crystal & space group & system & theory & result \\
\hline
(100)-oriented K2Te3 surface & No. 62 & terminated by Te over K2Te & r2SCAN+rVV10 & Te surface-atom displacement along the outward normal, referenced to the slab center -0.19 Å \\
BaMnO(BO3) & No. 62 & (101) face, terminated by O (out of BaO3) over B, Ba, BaO2 (out of BaO3) and O & r2SCAN+U & O surface-atom displacement along the outward normal, referenced to the slab center -0.42 Å \\
(010)-oriented BaTi2O5 surface & No. 12 & terminated by BaTi2O5 over BaTi2O5 & DFT (r2SCAN) & Ti surface-atom displacement along the outward normal, referenced to the slab center -0.13 Å \\
(001)-oriented U2Mo3Si4 surface & No. 14 & terminated by a half-occupied layer of Mo over 2 Si, U, Mo, U, 2 Si, 2 Mo and 2 Si & DFT (r2SCAN) & Mo surface-atom displacement along the outward normal, referenced to the slab center -0.56 Å \\